crystal & space group & theory & remark & net moment [μB per atom] & experiment \\
\hline
C14 TiCr2 & P63/mmc & r²SCAN & - & 0.00 & - \\
USi$_2$ (uranium disilicide) & I4$_1$/amd & r²SCAN0 & in its own antiferromagnetic order & 0.00 & - \\
UAs$_2$ (uranium diarsenide) & P4/nmm & GGA-PBEsol & in its own antiferromagnetic order & 0.00 & - \\
iseite (Mn$_2$Mo$_3$O$_8$) & - & AM05 & - & 0.00 & - \\
HoFeO$_3$ (holmium orthoferrite) & Pnma & HSE06+D3 & in its own antiferromagnetic order; 4f moments left out & 0.00 & saturation moment per atom = 0.0082 μB (orthoferrite, in a saturating field, weak ferromagnetic moment of canted antiferromagnet) \\
lanthanum ferrite perovskite & Pnma & DFT-LDA & - & 0.52 & saturation moment per atom = 0.0088 μB (orthorhombic perovskite, single crystal, in a saturating field, weak ferromagnetic moment of canted antiferromagnet) \\
monoclinic TaNi$_3$ & - & AM05 & - & 0.00 & - \\
O'3-NaNiO2 & C2/m & HSE & in its own antiferromagnetic order & 0.00 & - \\
rock-salt europium telluride & Fm$\bar{3}$m & DFT-LDA & - & 3.48 & - \\
B2 nitinol & Pm$\bar{3}$m & GGA-PBEsol & - & 0.00 & - \\
KEuGeS$_4$ & P2$_1$ & rev-vdW-DF2 & - & 0.87 & - \\
ZrIr & Pm-3m & revPBE+D3 & - & 0.00 & - \\
rock-salt EuSe & Fm-3m & r²SCAN0 & in its own antiferromagnetic order & 0.00 & saturation moment per atom = 3.5 μB (rock salt, 0 K, saturation magnetisation) \\
Sr$_2$CuO$_2$Cl$_2$ (strontium copper oxychloride) & I4/mmm & revPBE & it relaxed far from the starting structure & 0.00 & - \\
La$_4$Ni$_3$O$_{10}$ (La4310) & Cmce & r²SCAN & - & 0.24 & - \\
kagome-staircase nickel orthovanadate & - & RPBE & - & 0.15 & - \\